First-principles data

the reaction TiCpCl3* → TiCpCl2* + Cl* on Si-terminated C54-TiSi2(111) precovered with 3.3 (Cp) per nm² (1.82 nm² cell) was studied in optB88-vdW//rev-vdW-DF2 (remark: the same calculation in rev-vdW-DF2 missed its lab check on clean surfaces' barriers; only an estimate, as no saddle converged; the clean surface's cell may differ in width; it binds differently on the clean surface), where its ΔETS relative to the clean surface (gas-phase reference for both) equals 0.46 eV.

Within r2SCAN+rVV10//rev-vdW-DF2, the reaction H2O* → OH* + H* on Ir(111) precovered with 2.5 Me-amd per nm² (1.61 nm² cell, Me-amd: N,N'-dimethylacetamidinate) (remark: the same calculation in rev-vdW-DF2 missed its lab check on clean surfaces' barriers; it binds differently on the clean surface; the clean surface's cell may differ in width) is found to have a ΔETS relative to the clean surface (gas-phase reference for both) of -0.01 eV.